Simulation summary

crystal & case & functional & remark & result \\
\hline
a-In–Ga–Zn–O with cation ratio In:Ga:Zn = 2:3:1 & Ga atom (bonded to 4 O; 2.90 Å from the defect) at an O vacancy with one H 2.9 Å away (charge -1; as H on metal; the missing O was bonded to 1 In and 2 Ga; the metals nearest to the vacant site are Ga at 1.4 Å, Ga at 1.6 Å, In at 2.2 Å, Ga at 2.8 Å and Ga at 3.5 Å) & r2SCAN meta-GGA & such values missed their lab check; a learned potential made the glass; metals trap two of the electrons, and in HSE06 such forms are almost never as stable as charge +1 & quadrupole coupling C_Q of ⁷¹Ga -17.8 MHz; field-gradient asymmetry η 0.77 \\
splitting of adsorbed SiF$_2$ into adsorbed SiF and one fluorine adatom on the silicon-terminated (210) face of HfSi (axis lengths b < c < a) & - & harmonic transition-state theory on optB88-vdW//rev-vdW-DF2 & the same calculation in rev-vdW-DF2 missed its lab check on barriers & log10 of the forward rate constant in s⁻¹ (200 °C) 10.2; log10 of the forward rate constant in s⁻¹ (300 °C) 10.6; log10 of the forward rate constant in s⁻¹ (400 °C) 11.0; log10 of the backward rate constant in s⁻¹ (300 °C, per site at unit coverages) 9.6; log10 of the reaction probability per collision from the gas (300 °C) 0.0 \\